GaPt$_{5}$P (P4/mmm), uniaxial strain ∥ [110]: -4.5%; GGA-PBEsol; wavenumber of the lowest-lying optical phonon at the Brillouin zone centre (negative if imaginary): 61.00 cm⁻¹